Calculated properties

Crystal	Functional	Remark	Calculated dielectric film band gap (Eg) [eV]
amorphous Hf0.9P0.1O2.05 on 3C-SiC	dielectric-dependent PBE0	a learned potential made the glass; this method failed its lab check	6.398
film of a-Si0.8La0.2O1.63N0.18 on GaN	dielectric-dependent PBE0	a learned potential made the glass	7.478
film of a-Hf0.8Zr0.2O1.22N0.52 on Ge	dielectric-dependent PBE0	a learned potential made the glass; this method failed its lab check	4.320
film of a-Hf0.6Ca0.4O1.37N0.15 on 4H-SiC	dielectric-dependent PBE0	a learned potential made the glass	5.235
film of a-Hf0.9Al0.1O1.19N0.51 on MoS2 monolayer	dielectric-dependent PBE0	a learned potential made the glass; this method failed its lab check	4.380
film of a-Ga0.6La0.4O1.5 on 4H-SiC	dielectric-dependent PBE0	a learned potential made the glass	5.196
amorphous Ta0.8Hf0.2O2.4 on GaN	dielectric-dependent PBE0	a learned potential made the glass	5.755
film of a-Sc0.7Si0.3O1.41N0.16 on GaN	dielectric-dependent PBE0	a learned potential made the glass	5.893
film of a-Y0.8Si0.2O1.6 on MoSe2 monolayer	dielectric-dependent PBE0	a learned potential made the glass; this method failed its lab check	6.271
film of a-Al0.7Mg0.3O1.35 on GaSb	dielectric-dependent PBE0	a learned potential made the glass; this method failed its lab check	6.956
film of a-Ho0.6Ge0.4O1.7 on 4H-SiC	dielectric-dependent PBE0	a learned potential made the glass; 4f levels left out	5.654
film of a-Lu0.9Zr0.1O1.55 on GaN	dielectric-dependent PBE0	a learned potential made the glass	5.789